crystal	case	theory	remark	energy of solution at the energetically preferred site (w.r.t. the free gas, negative means bound, median of 5 model cells) [eV]
amorphous Nb2O5	one H2O molecule	r2SCAN on r2SCAN+rVV10 geometries	not checked against measurements; a learned potential made the glass; for the intact gas, which may also react with the glass; in some cells counted from a lower form of the glass	-1.08